First-principles data

At the r2SCAN on HSE06 geometries level, Sc at an interstitial site (Scᵢ) in Si (charge 0, spin 3/2, about Td symmetry, nucleus: Si with 4 Si at 2.35 to 2.36 Å, 5.96 Å from the atom with the most spin, mean of 12 alike) (remark: the ground state is unsure; sensitive to the k-mesh) shows a net spin within the atom's Voronoi cell of 0.009 electrons.